DFT results

At the r2SCAN meta-GGA level, an O atom (bonded to 3 Ga; 3.05 Å from the defect) at an O vacancy with one H 3.0 Å away (charge -1; as H on metal; the missing O was bonded to 3 Ga; the metals nearest to the vacant site are Ga at 1.0 Å, Ga at 1.8 Å, Ga at 2.5 Å, Ga at 3.0 Å and Ga at 3.2 Å) in Ga2O3 in the amorphous state (remark: not checked against measurements; a learned potential made the glass; metals trap two of the electrons; includes a lasting rearrangement of the glass; without the cell's charged background, about 0.2 eV higher per unit of positive charge; with the core hole its sign may differ) shows an O 1s binding energy shift in the initial-state approximation, relative to the O mean in the pristine film of -0.17 eV and an O 1s binding energy shift in the initial-state approximation, relative to the same atom without the defect of 0.05 eV.
According to PBEsol on HSE06 geometries, Sr_Ga in GaN (charge +1, spin 1, about Cs symmetry, nucleus: Ga with 4 N at 1.91 to 1.99 Å, 1.99 Å from the atom with the most spin, mean of 2 alike) (remark: the isotropic part lacks core polarization) has an isotropic hyperfine parameter a(⁶⁹Ga) of -27.6 MHz and a dipolar hyperfine coupling T(⁶⁹Ga) (A∥ = A_iso + 2T) of -1.04 MHz.
According to r2SCAN meta-GGA, an O atom (bonded to 3 Ga; to 1 In and 3 Ga without the defect; 3.03 Å from the defect) at an O vacancy (charge 0; the missing O was bonded to 3 In and 1 Ga; nearest metals Ga at 1.6 Å, In at 1.8 Å, In at 2.6 Å, In at 2.7 Å and Ga at 3.2 Å) in amorphous multicomponent oxide with In, Ga and Zn cations in a mole ratio of 1:4:1 (remark: not checked against measurements; a learned potential made the glass; with the core hole its sign may differ) has an O 1s binding energy shift in the initial-state approximation, relative to the O mean in the pristine film of 0.33 eV and an O 1s binding energy shift in the initial-state approximation, relative to the same atom without the defect of -0.11 eV.
At the DFT (PBEsol) level, a (110)-oriented SrTiO3/SrZrO3 perovskite superlattice ((m, n) = (1, 3) cation planes, stress σ = 0, SG P21, a_pc ≤ b_pc) (remark: the same calculation in PBEsol on the r2SCAN+rVV10 structure missed its lab check) shows a high-frequency dielectric constant along a of 4.93, an ε_∞ (E ∥ b) of 4.92 and a high-frequency dielectric constant along c of 4.75.
At the RPBE//rev-vdW-DF2 level, the surface reaction CHCCH(O)CHCCH(ads) + O(ads) → CHCCHCH(O)CC(ads) + OH(ads) on Rh(100) (remark: not checked against measurements) shows a ΔE_r (each adsorbed species calculated separately) of 0.12 eV.
At the r2SCAN meta-GGA level, a Zn atom (bonded to 4 O; 2.89 Å from the defect) at an O vacancy (charge 0; the missing O was bonded to 2 In and 1 Zn; nearest metals In at 1.6 Å, Zn at 1.6 Å, In at 2.1 Å, Zn at 2.9 Å and Zn at 3.2 Å) in amorphous In-Zn oxide (In:Zn = 1:2) (remark: not checked against measurements; a learned potential made the glass; with the core hole its sign may differ) shows a Zn 1s binding energy shift in the initial-state approximation, relative to the Zn mean in the pristine film of -0.04 eV and a Zn 1s binding energy shift in the initial-state approximation, relative to the same atom without the defect of 0.13 eV.
At the DD-PBE0 on HSE06 geometries level, the As_Ga–Be_Ga pair in GaAs (charge 0, spin 1/2, about Cs symmetry, nucleus: As with 4 As at 2.52 to 2.58 Å, part of the defect, 2.58 Å from the atom with the most spin) (remark: the isotropic part lacks core polarization) shows a ⁷⁵As isotropic hyperfine coupling constant a_iso of 2554 MHz and a b(⁷⁵As) (anisotropic hf term, A∥ = a + 2b) of 2.34 MHz.
According to r2SCAN meta-GGA, the Si_Ge–Li_i pair in Ge (at the measured lattice, charge +1, C2v symmetry, local vibrational mode: the 5th highest of 6, shared by the defect's Si and Li) has a harmonic isotope shift for ⁷Li → ⁶Li substitution at the defect Li site of 7.9 cm^-1 and a change in harmonic wavenumber when the defect's silicon-28 atom is replaced by silicon-30 of -5.0 cm^-1.